Simulation summary

Crystal  Space group  Theory  Electronic density of states near the Fermi level (within about 0.2 eV) [states/eV per atom]
Mn2Nb5  No. 166  r2SCAN  0.763